First-principles data

Calculations on BaSrAlNbO6 in I4/mmm with GGA-PBEsol (remark: doubtful: the cell and its end members may not have kept one structure) yield a ΔE_mix vs. P4/mmm Sr2AlNbO6 and P4/mmm Ba2AlNbO6 of 4.834 meV/atom.